DFT results

| Crystal | System | Functional | Mean length of its Ge-Si bonds to the surface (before the kick) [Å] | Mean Ge-H bond length within the group (before the kick) [Å] | Total Bader charge of the group (before the kick) [e] |
|---|---|---|---|---|---|
| HCl-modified H:Si<sub>0.5</sub>Ge<sub>0.5</sub>(100)-(2×1) (2.4 added HCl/nm², originally one H per dimer atom) | recoil ejection of GeH2 from the surface, kick along the outward normal to the group GeH2 as a whole, which has 2 Ge-Si bonds to the surface and whose Ge lies 3.18 Å below the highest atom, 1.22 nm² cell at 0 K | r2SCAN meta-GGA | 2.40 | 1.54 | -0.22 |